At the transition-state theory on rev-vdW-DF2//r²SCAN+rVV10 level, the reaction O-H* + HfCl4 → O-HfCl3* + HCl at a full inhibitor layer of ethanethiol (bound by EtSH + OH* → C2H5S* + H2O; 3.3 per nm²), less one molecule per cell, on amorphous HfO₂ with 6.7 OH/nm² (1.19 nm² surface unit cell, gas-phase pressure of 10 Pa) (remark: not checked against measurements; one patch of a glass that a learned potential made; with estimated vibrations) shows a log10 of the net rate per site in s⁻¹ at 150 °C, for this reaction in the absence of competing ones of -2.4, a log10 of the net rate per site in s⁻¹ at 250 °C, for this reaction in the absence of competing ones of 0.5 and a log10 of the net rate per site in s⁻¹ at 350 °C, for this reaction in the absence of competing ones of 1.7.